DD-RSH-CAM predicts that bixbyite In₂O₃ has a computed E_g of 3.72 eV. When In2O3 (Ia-3) is measured, the optical gap is 3.71 eV (bixbyite). HSE06+D3(BJ) gives InGaSSe (P63mc) a computed E_g of 1.49 eV. DFT-HSE06 predicts that NaInSTe (Cc) has a computed E_g of 2.38 eV. PBEsol+DMFT predicts that Ru₂AuGa₄ (I4/mmm) has a computed E_g of 0.00 eV. HSE06+D3(BJ) predicts that N4IBr3Cl4 (P-1) has a computed E_g of 2.85 eV. r2SCAN50 gives B₆P₅N (P6̄2m) a computed E_g of 2.61 eV. DFT-HSE06 predicts that Ca₄Bi₂O (I4/mmm) ([100]–[001] shear strain: +1.5%) has a computed E_g of 1.46 eV. r2SCAN+rVV10 gives HgZn₄SSe₄ (R3m) a computed E_g of 0.68 eV. DFT-PBEsol gives 8H-SiC (P6₃mc) (+1.5% [11̄00] uniaxial strain) a computed E_g of 1.56 eV. Measurements on unstrained SiC (8H, P63mc) find a band gap of 2.86 eV (indirect, exciton gap). HISS+SOC gives La₂SiO₅ (I4₁/amd) a computed E_g of 4.44 eV. When La2SiO5 (P21/c) is measured, the optical gap is 4.94 eV (undoped, indirect-allowed Tauc plot, diffuse reflectance). N12-SX gives ordered AlP₀.₄As₀.₆ (I4̄m2) a computed E_g of 2.24 eV. PBE0 predicts that calcite-type ZnCO₃ ((112̄0) biaxial strain, ε = -3%) has a computed E_g of 6.56 eV. PBEsol+U gives CeIrSi3 (I4mm) a computed E_g of 0.00 eV. In experiments on it, the band gap is 0 eV (a metal, no gap). vdW-DF-C09 gives SrPbCdO₂Br₂ (Cm) a computed E_g of 2.73 eV. PBEsol+SOC predicts that V4Cr2N3 (C2) has a computed E_g of 0.00 eV. HISS gives AgTaO₃ (C2/m) (+1.6% (010) biaxial strain, out-of-plane dimension fixed) a computed E_g of 3.91 eV.